Calculated properties

1. a (100) superlattice of anatase TiO2 and ZrO2, 2 and 2 cation planes in turn, stress-free, space group P2/c: r2SCAN+rVV10 (remark: not checked against measurements) mean bond length of Ti 1.963 Å, shortest bond of Ti 1.871 Å, effective coordination number of Ti 5.5, largest displacement of Ti from its ideal site 0.10 Å, mean bond length of Zr 2.065 Å, shortest bond of Zr 2.026 Å